Calculated properties

* Si: the Si(001) surface with 1 P and 2 H added, and 2 Si removed, structure 5aed02: DFT (r2SCAN) E − E_initial -0.56 eV
* HfO2: monoclinic HfO2 with 1 C and 4 H added, in charge state +2, structure 37822d: DFT (r2SCAN) E − E_initial -5.15 eV
* SiO2: α-quartz with 1 O and 3 H added, and 1 Si removed, structure 8423a6: PBEsol E − E_initial 0.03 eV
* GaN: GaN with 2 Mg, 1 O and 2 H added, and 2 Ga and 1 N removed, in charge state −1, structure c22b07: PBEsol E − E_initial -2.24 eV
* Cu: the Cu(111) surface with 3 O added, structure d30a51: PBEsol E − E_initial 0.67 eV
* InP: InP with 2 N added, and 2 In and 1 P removed, structure 7103bf: PBEsol E − E_initial -1.87 eV